Simulation summary

We ran r2SCAN on Sr2Cu3Ga5 (P-4m2) and found that its reflectance (450 nm) is 58 %, its reflectance (550 nm) is 62 %, its reflectance (633 nm) is 65 % and its reflectance (650 nm) is 66 %.
We ran r2SCAN on Sc2ZrPt2 (P4/mbm) and found that its reflectance (450 nm) is 45 %, its reflectance (550 nm) is 57 %, its reflectance (633 nm) is 58 % and its reflectance (650 nm) is 59 %.
When Y2PdCuAl4 (Amm2) is calculated with r2SCAN, the reflectance (450 nm) is 54 %, the reflectance (550 nm) is 56 %, the reflectance (633 nm) is 55 % and the reflectance (650 nm) is 56 %.
When NiCu3 (Imm2) is calculated with r2SCAN, the reflectance (450 nm) is 60 %, the reflectance (550 nm) is 64 %, the reflectance (633 nm) is 66 % and the reflectance (650 nm) is 67 %.
We ran r2SCAN on W4Mo3 (I4/mmm) and found that its reflectance (450 nm) is 54 %, its reflectance (550 nm) is 57 %, its reflectance (633 nm) is 58 % and its reflectance (650 nm) is 57 %.
When TiMo2 (Fmmm) is calculated with r2SCAN, the reflectance (450 nm) is 54 %, the reflectance (550 nm) is 60 %, the reflectance (633 nm) is 62 % and the reflectance (650 nm) is 62 %.
We ran r2SCAN on Hg (P6/mmm) and found that its reflectance (450 nm) is 63 %, its reflectance (550 nm) is 56 %, its reflectance (633 nm) is 54 % and its reflectance (650 nm) is 53 %.
We ran r2SCAN on Mg8Au3Sn2 (Cmmm) and found that its reflectance (450 nm) is 58 %, its reflectance (550 nm) is 50 %, its reflectance (633 nm) is 55 % and its reflectance (650 nm) is 57 %.